Simulation summary

PBEsol gives TiGe₃O₈ (#65) a lowest ω_opt(Γ) (< 0 if imaginary) of 119.0 1/cm and a mean electronic dielectric constant ε_∞ of 5.211. PBE gives SrPb₂TeO₆ (#225) an electron effective mass of 0.35 m_0. HSE06@PBE predicts that ordered Si₀.₅Ge₀.₅C₇ (#44) (+1.5% biaxial strain in the (100) plane) has a theoretical electronic band gap of 2.19 eV. PBEsol predicts that ordered Sn₀.₁₂₅Si₀.₈₇₅ (#146) (on the lattice of GeSi7) has an average nearest-neighbor distance ⟨d_NN⟩ of 2.353 Å and a ⟨d⟩ from the Sn site to its 4 NNs of 2.576 Å. LDA predicts that InSc₅N₆ (#8) (on the lattice of InGa5N6) (remark: doubtful: a control may not isolate what it is meant to, or may not be quite as described) has a theoretical electronic band gap of 0.37 eV. PBE+D3(BJ) gives ordered Ga₁.₅In₀.₅O₃ (#8) (remark: doubtful: it includes the strain energy of another functional's geometry) a ΔH_f of -1.73 eV per atom. PBE+D3 predicts that In3NPAs (Cm) (+1.6% uniaxial strain along [001], other dimensions held) has a theoretical electronic band gap of 0.00 eV. When unstrained SrGa2 (AlB2 type, P6/mmm) is measured, a = 4.344, c = 4.732 Å. PBEsol gives SrGa2 (P6/mmm) (-0.8% uniaxial strain along [1-100]) an a-axis lattice constant of 4.291 Å, a c of 4.717 Å, a calculated density of 4.988 g cm⁻³, an average nearest-neighbor distance ⟨d_NN⟩ of 2.790 Å, a shortest Ga nearest-neighbour distance of 2.478 Å and a longest Ga–neighbour distance in the first coordination sphere of 2.486 Å. PBE predicts that ordered AlSe₀.₇₅S₀.₂₅ (#156) (remark: doubtful: it includes the strain energy of another functional's geometry) has a ΔH_f of -0.74 eV per atom. r2SCAN+rVV10 predicts that HfZrTi₂Re₈ (#156) (remark: doubtful: it includes the strain energy of another functional's geometry) has a ΔH_f of -0.32 eV per atom. LDA predicts that Sb2ScAlO6 (Pmm2) has an electron effective mass of 0.31 m_0. PBE gives Be₂Zn₃Se₂Te₃ (#160) an electron effective mass of 0.13 m_0.